DFT results

Within r²SCAN+DMFT at 600 K with no U on the anions, paramagnetic, from the conductivity under 0.5 eV, Ti<sub>7</sub>Ga<sub>2</sub>O<sub>6</sub> (C2/m) is found to have an effective plasma frequency ω<sub>p</sub> from the DMFT optical spectral weight below 0.5 eV of 2.77 eV.